Sb3GaSe2Te4 (Cm, no. 8) by PBE+D3(BJ) -> average layer-to-layer distance 9.672 angstrom
Ta2PdSe6 (C2/m, no. 12) by rev-vdW-DF2 -> average layer-to-layer distance 6.201 angstrom
ordered In0.5Ga0.5Se (Cm, no. 8) by PBE+D3(BJ) -> average layer-to-layer distance 8.165 angstrom
SnGeSSe3 (Cm) by PBE+D3(BJ) -> average layer-to-layer distance 5.875 angstrom